We ran DFT (r2SCAN) on CoLa6Si3 (C2/m) and found that its magnetic moment is 0.00 Bohr magnetons per atom.

When Pd3Sc3GeAs2 (P-62m) is calculated with DFT (r2SCAN), the magnetic moment is 0.00 Bohr magnetons per atom.

We ran DFT (r2SCAN) on Ta2Hf4O13 (P-1) and found that its ΔHf is -3.53 eV per atom.

We ran DFT-PBE on zinc-blende HgSe (F-43m) and found that its ΔHf is -0.22 eV per atom. In the lab, it shows a formation enthalpy of -10.35 kcal/mol, or -0.2244 eV/atom (298 K).